First-principles data

1. TiNbC (P3m1), (11-20) surface, 6.2 Å film: SevenNet-l3i5 (machine-learned potential) surface energy 2.44 J/m²
2. orthorhombic AsIn5NP3 (Imm2, #44), (010) face, 6.1 Å slab: r²SCAN+D3(BJ) surface energy 0.90 J/m²
3. orthorhombic ordered Hf0.5Ti0.5Si2 (F222, #22), (110) face, 4.3 Å slab: DFT-PBE surface energy 1.85 J/m²
4. tetragonal Li4N2Sr (I41/amd, #141), (110) face, 6.7 Å slab: WC surface energy 1.58 J/m²